Simulation summary

1. cubic ordered Si0.125Ge0.875 (P-43m): DFT (PBEsol) lowest zone-center optical phonon frequency (negative if imaginary) 70.57 cm^-1
2. CuTe, sheet: PET-OMAD-S (machine-learned potential) lowest zone-center optical phonon frequency (negative if imaginary) 63.41 cm^-1
3. K3CuCr2O8 (P-3m1): PET-OMat-S+D3(BJ) (machine-learned potential) lowest zone-center optical phonon frequency (negative if imaginary) 64.58 cm^-1
4. GeSb2Se4, isolated sheet: PET-OMat-S (machine-learned potential) lowest zone-center optical phonon frequency (negative if imaginary) 23.81 cm^-1
5. orthorhombic BaPbHf2O6 (Amm2): MACE-MPA-0 (machine-learned potential) lowest zone-center optical phonon frequency (negative if imaginary) -28.18 cm^-1
6. Hf3Si3N8 (R3): MACE-MPA-0 (machine-learned potential) lowest zone-center optical phonon frequency (negative if imaginary) 79.24 cm^-1
7. tetragonal ordered Hf0.5Zr0.5O2 (P-4m2): DFT (PBEsol) lowest zone-center optical phonon frequency (negative if imaginary) 98.36 cm^-1, orientationally averaged electronic relative permittivity εr,∞ 5.365
8. calcite (CaCO3), pressure: 2 GPa: DFT (PBEsol) lowest zone-center optical phonon frequency (negative if imaginary) 85.11 cm^-1, orientationally averaged electronic relative permittivity εr,∞ 2.823, zero-frequency electronic refractive index (directional average) 1.680, birefringence (ne − no) -0.196; vs experiment: CaCO3 (calcite, R-3c) at ambient pressure: electronic permittivity = 2.182 (along c, extrapolated from visible refractive index, refractive index dispersion), refractive index = 1.6 (approximate), size of the birefringence = 0.172 (at 589 nm)
9. hexagonal Li3Bi (P6_3/mmc), ε_[11-20] = +1.6%, uniaxial: PET-OMat-S (machine-learned potential) lowest zone-center optical phonon frequency (negative if imaginary) 36.61 cm^-1
10. CuAu-ordered GaAlAs2 (P-4m2): PBE+D3(BJ) lowest zone-center optical phonon frequency (negative if imaginary) 82.56 cm^-1
11. 2H-WSSe (P63mc), +2% biaxial strain in the (0001) plane, other dimensions held: PBE+D3(BJ) lowest zone-center optical phonon frequency (negative if imaginary) 25.35 cm^-1, orientationally averaged electronic relative permittivity εr,∞ 12.51, zero-frequency electronic refractive index (directional average) 3.537
12. orthorhombic TaW (Cmmm), -1.2% (001) biaxial strain: EAM (force field) lowest zone-center optical phonon frequency (negative if imaginary) 100.1 cm^-1
13. orthorhombic TaNb3As2Sb2 (Pmm2): DFT (PBEsol) lowest zone-center optical phonon frequency (negative if imaginary) 56.48 cm^-1
14. SrRh2 (Fd-3m): PET-MAD-S 1.6 (machine-learned potential) lowest zone-center optical phonon frequency (negative if imaginary) 74.26 cm^-1
15. tetragonal ordered InP0.5As0.5 (P-4m2): PET-OMat-S (machine-learned potential) lowest zone-center optical phonon frequency (negative if imaginary) 59.31 cm^-1
16. rhombohedral SnGeSeTe (R3m), ε_[0001] = +3%, uniaxial: r2SCAN meta-GGA lowest zone-center optical phonon frequency (negative if imaginary) 49.38 cm^-1